DFT results

Task: estimate the HSE06-D3(BJ)//r²SCAN+rVV10 result for the reaction [C6H6N]* + MoCl5 → Cl* + [C6H6N]MoCl4 at a full inhibitor layer of aniline (bound by aniline + OH* → C6H6N* + H2O; 2.7 per nm²) on amorphous MoO<sub>3</sub> surface bearing 4.1 OH groups per square nanometer, a model of the native oxide on Mo metal (lateral cell area: 1.46 nm²) (remark: not checked against measurements; a structure isn't fully relaxed; one patch of a glass that a learned potential made).
Answer: reaction energy from the separated reactants to the separated products 0.17 eV

Q: What does rev-vdW-DF2 give for the reaction C2H2* → CHC* + H* on Ru(10-11) (remark: not checked against measurements)?
A: The energy of reaction with all species adsorbed separately is -0.27 eV.

Task: estimate the rev-vdW-DF2//r²SCAN+rVV10 result for the reaction MoO2Cl2 → MoO2Cl* + Cl* at a full inhibitor layer of isopropanol (bound by iPrOH → C3H7O* + ½ H2; 3.9 per nm²), less one molecule per cell, on bare Mo(110) slab (lateral cell area: 1.54 nm²) (remark: not checked against measurements).
Answer: reaction energy before product desorption, relative to the separated reactants -4.60 eV

Q: What does r²SCAN+rVV10//rev-vdW-DF2 give for the reaction SiH2Cl2* → SiH2Cl* + Cl* on Cu(111) (remark: not checked against measurements)?
A: The energy of reaction with all species adsorbed separately is -0.57 eV.

Task: estimate the RPBE//rev-vdW-DF2 result for splitting of RhH(PF<sub>3</sub>)* into co-products RhH* and PF<sub>3</sub>* on the (111) face of rhodium (remark: this method puts whole depositions too far uphill; a ligand is bound by another atom than usual).
Answer: energy of reaction with all species adsorbed separately -0.06 eV

Q: What does RPBE//r²SCAN+rVV10 give for the reaction PH3(g) → PH2* + H* (dissociative adsorption) at the two atoms of one dimer (bare Si and bare Si) on clean Si(001)-2×1, with one P atom in the nearest like top site that isn't bonded to the site (2.36 nm² cell) (remark: not checked against measurements)?
A: The E(product) − E(separated reactants) is -1.82 eV.

Task: estimate the r²SCAN+rVV10 result for the etch step *IrO2 + *O → IrO3(g) (the Ir is an adatom, and takes O from the terrace) on O-covered Ir(111) (1.0 O atoms per nm² on the terrace) (lateral cell area of 1.02 nm²) (remark: not checked against measurements; the open-shell product is less sure).
Answer: reaction energy to the separated products 4.15 eV and E<sub>des</sub>(product) 3.19 eV

Q: What does r²SCAN on r²SCAN+rVV10 geometries give for the reaction Si-O + H2O → Si-OH + H-O of one molecule with one Si-O bond in amorphous MgSiO3 (mean over 3 typical bonds) (remark: the same calculation in r2SCAN+rVV10 missed its lab check on reaction energies; a learned potential made the glass; the search is unsure in glasses with a metal; at some sites the attacked bond doesn't fully break)?
A: The energy of reaction from the separated gas molecule and glass, negative when energetically favored is 0.88 eV.

Q: What does r²SCAN+rVV10 give for the reaction O-H* + Ru(tmm)(CO)3 → O-Ru(CO)3(tmm·H)* (Ru(tmm)(CO)3 = tricarbonyl(trimethylenemethane)ruthenium) at a full inhibitor layer of ethanol (bound by EtOH + OH* → C2H5O* + H2O; 5.9 per nm²), less one molecule per cell, on amorphous HfO<sub>2</sub> surface bearing 6.7 OH groups per nm² (lateral cell area: 1.19 nm²) (remark: not checked against measurements; one patch of a glass that a learned potential made)?
A: The reaction energy before product desorption, relative to the separated reactants is 1.21 eV.

Task: estimate the rev-vdW-DF2 result for the fragmentation SiBr<sub>2</sub>N(CH<sub>3</sub>)<sub>2</sub>(a) → N(CH<sub>3</sub>)<sub>2</sub>(a) + SiBr<sub>2</sub>(a) on (210)-oriented TiSi with silicon termination (axis convention b < c < a) (remark: not checked against measurements).
Answer: energy of reaction with all species adsorbed separately 0.21 eV

Q: What does HSE06-D3(BJ)//r²SCAN+rVV10 give for the reaction [C6H4N3]* + MoO2Cl2 → Cl* + [C6H4N3]MoO2Cl at a full inhibitor layer of benzotriazole (bound by benzotriazole + OH* → C6H4N3* + H2O; 2.1 per nm²) on amorphous SiO<sub>2</sub> surface bearing 4.1 OH groups per nm² (lateral cell area: 1.45 nm²) (remark: not checked against measurements; one patch of a glass that a learned potential made; the slab has a lower form)?
A: The reaction energy before product desorption, relative to the separated reactants is -0.42 eV and the reaction energy from the separated reactants to the separated products is 0.60 eV.

Q: What does RPBE//rev-vdW-DF2 give for splitting of CHCHCHCHC* into CHCHCH* + CHC* on the mixed aluminum/iridium-terminated IrAl(110) surface (remark: not checked against measurements)?
A: The energy of reaction with all species adsorbed separately is -0.24 eV.

Task: estimate the rev-vdW-DF2 result for cleavage of hydrogen from surface-bound CH<sub>2</sub>NH, with CH<sub>2</sub>N and H both staying adsorbed, on NiSi<sub>2</sub>(111) terminated by silicon (remark: not checked against measurements).
Answer: energy of reaction with all species adsorbed separately 0.31 eV

Q: What does RPBE//rev-vdW-DF2 give for SiH<sub>2</sub>I* → SiH<sub>2</sub>* + I* on the Mo/Si-terminated (110) surface of tetragonal MoSi<sub>2</sub> (remark: not checked against measurements)?
A: The energy of reaction with all species adsorbed separately is -0.37 eV.

Q: What does optB88-vdW//rev-vdW-DF2 give for dissociation of adsorbed cyclo[C(CH<sub>3</sub>)CH<sub>2</sub>CH<sub>2</sub>CH<sub>2</sub>CH] into cyclo[C(CH<sub>3</sub>)CH<sub>2</sub>CH<sub>2</sub>CHCH]* and H* on Al/Sc-terminated Al<sub>3</sub>Sc(111) (remark: not checked against measurements)?
A: The energy of reaction with all species adsorbed separately is -0.08 eV.

Task: estimate the RPBE//rev-vdW-DF2 result for cleavage of hydrogen from surface-bound Ta(CH<sub>3</sub>), with Ta(CH<sub>2</sub>) and H both staying adsorbed, on Al<sub>3</sub>Ta(110) terminated by aluminum (remark: this method puts whole depositions too far uphill).
Answer: energy of reaction with all species adsorbed separately 0.49 eV

Task: estimate the r²SCAN+rVV10 result for the etch step *WO2 + *Cl → WO2Cl(g) (the W is an adatom, and takes Cl from the terrace) on Cl-covered W(110) (0.9 Cl atoms per nm² on the terrace) (lateral cell area of 1.13 nm²) (remark: not checked against measurements).
Answer: surface reaction energy before product desorption 0.69 eV and reaction energy to the adsorbed product in its lowest form found 0.60 eV

Q: What does r²SCAN+rVV10 give for the reaction Ga(C2H5)2* → GaC2H5* + H* + C2H4(g) (β-hydride elimination; the group's β H atom goes to a surface Si atom that is three or more bonds from its site) at the two atoms of one dimer (Si-Ga(C2H5)2 and Si-H) on otherwise adsorbate-free Si(001)-(2×1) (2.36 nm² slab cell) (remark: not checked against measurements; the initial surface has a lower form; the surface rearranged as it relaxed)?
A: The reaction energy to the separated products is -0.05 eV and the ΔE<sub>rxn</sub> (adsorbed products, before desorption) is -0.50 eV.

Task: estimate the optB88-vdW//rev-vdW-DF2 result for splitting of Rh(C<sub>2</sub>H<sub>4</sub>)F<sub>5</sub>* into RhF<sub>5</sub>* + C<sub>2</sub>H<sub>4</sub>* on the mixed aluminum/rhodium-terminated RhAl(110) surface (remark: this method puts whole depositions too far uphill).
Answer: energy of reaction with all species adsorbed separately -1.14 eV

Task: estimate the RPBE//r²SCAN+rVV10 result for the reaction Br* + H* → HBr(g) (recombinative desorption) at neighbouring atoms of two dimers in one row (Si-Br and Ge-H) on otherwise adsorbate-free Si(001)-(2×1) (2.36 nm² slab cell) (remark: not checked against measurements; a state with two lone dangling bonds may have a lower, spin-polarized form).
Answer: reaction energy to the separated products 1.55 eV

Task: estimate the r²SCAN+rVV10 result for the ligand transfer F* + AlCl3 → Cl* + AlFCl2, which hands Cl to a top Al atom (originally bonded to 3 O and 3 F) on fluorinated α-Al<sub>2</sub>O<sub>3</sub>(0001) with 15.3 F/nm² (lateral cell area of 1.37 nm²) (remark: not checked against measurements; a surface atom is also pulled from its site).
Answer: reaction energy from the separated reactants to the adsorbed products, before desorption 0.86 eV

Q: What does r²SCAN+rVV10//rev-vdW-DF2 give for the dissociation of adsorbed Nb(CH<sub>3</sub>)<sub>3</sub>Cl into adsorbed Nb(CH<sub>3</sub>)<sub>2</sub>Cl and CH<sub>3</sub> on the Si-terminated NbSi<sub>2</sub>(10-12) surface (remark: this method puts whole depositions too far uphill; the surface itself rearranges)?
A: The energy of reaction with all species adsorbed separately is -1.54 eV.

Task: estimate the r²SCAN+rVV10//rev-vdW-DF2 result for the surface reaction Ti(NH<sub>2</sub>)Br<sub>2</sub>(ads) → Ti(HBr)(NH)Br(ads) on TiN(100) with N/Ti termination (remark: this method puts whole depositions too far uphill).
Answer: energy of reaction with all species adsorbed separately 2.53 eV

Task: estimate the RPBE//rev-vdW-DF2 result for the reaction Al(CH3)2Cl* → Al(CH3)2* + Cl* on Al-terminated θ-CuAl2(001) precovered with 6.8 CH3 per nm² (1.46 nm² cell) (remark: this method puts whole depositions too far uphill; the surface itself rearranges; the layer rearranges into a higher form than its reference, and a lower one may exist).
Answer: energy of reaction with all species adsorbed separately 1.56 eV

Task: estimate the r²SCAN+rVV10//rev-vdW-DF2 result for the reaction N2* → 2 N* on Co/Si-terminated CoSi(100) precovered with 9.4 SiCl per nm² (simulation cell of 1.17 nm² in the surface plane) (remark: not checked against measurements; the slab's lower magnetic state isn't used).
Answer: energy of reaction with all species adsorbed separately 1.23 eV

Task: estimate the rev-vdW-DF2 result for the reaction (Cp)* → cyclo[CCHCHCHCH]* + H* on Si-terminated CoSi2(111) precovered with 16.1 Si per nm² (simulation cell of 1.12 nm² in the surface plane) (remark: not checked against measurements).
Answer: energy of reaction with all species adsorbed separately 0.36 eV

Q: What does r²SCAN+rVV10 give for the etch step *Zr + *OH + HCl(g) → *Zr-Cl + H2O(g) (HCl turning OH into H2O) on hydroxylated monoclinic ZrO2(-111), with 2.3 terminal OH, 2.3 bridging OH and 2.3 H2O per nm² (periodic slab with a lateral area of 1.33 nm²) (remark: not checked against measurements)?
A: The reaction energy from separated reactants to separated products is -0.42 eV, the rxn energy (sep. reactants → sep. products, best site found) is -0.49 eV, the reaction energy from separated reactants to adsorbed products is -1.61 eV and the E<sub>des</sub> of the gaseous product is 1.19 eV.

Q: What does optB88-vdW//rev-vdW-DF2 give for *CH<sub>3</sub>C(O)O + *O → *CH<sub>2</sub>C(O)O + *OH on Co(0001) (remark: not checked against measurements)?
A: The energy of reaction with all species adsorbed separately is 0.92 eV.

Q: What does rev-vdW-DF2 give for TiCl<sub>2</sub>(ads) → TiCl(ads) + Cl(ads) on Si-terminated C54-phase TiSi<sub>2</sub>(111) (remark: this method puts whole depositions too far uphill)?
A: The energy of reaction with all species adsorbed separately is 0.16 eV.

Task: estimate the HSE06-D3(BJ)//r²SCAN+rVV10 result for the reaction Ge-H* + SiMe3(NMe2) → Ge-NMe2* + SiHMe3 (SiMe3(NMe2) = (dimethylamino)trimethylsilane) on Ge(100)-(2×1):H with one H per dimer atom (lateral cell area: 1.28 nm²) (remark: not checked against measurements).
Answer: reaction energy before product desorption, relative to the separated reactants 0.02 eV, reaction energy from the separated reactants to the separated products 0.31 eV and energy of desorption of the volatile product 0.29 eV

Task: estimate the rev-vdW-DF2 on r²SCAN+rVV10 geometries result for the reaction B-O + HF → B-F + H-O of one molecule with one B-O bond in borosilicate glass (BSG) with 4 B atoms per 15 Si atoms (Si<sub>30</sub>B<sub>8</sub>O<sub>72</sub> cell) (a single 1.38 Å bond, picked for its low product energy, between the attacked B (bound to 3 O) and the leaving O (bound to 2 B, bond angle 130°)) (remark: the same calculation in r2SCAN+rVV10 missed its lab check on reaction energies; the glass is a bond-switching model).
Answer: energy of reaction from the separated gas molecule and glass, negative when energetically favored -0.93 eV

Task: estimate the optB88-vdW//rev-vdW-DF2 result for the reaction H2O* → OH* + H* on Mo/N-terminated β-Mo2N(001) (remark: not checked against measurements).
Answer: energy of reaction with all species adsorbed separately -0.64 eV